[HSE06] trigonal MgYAu₂Zn₂ (space group P3̄m1, no. 164): K0 = 84 GPa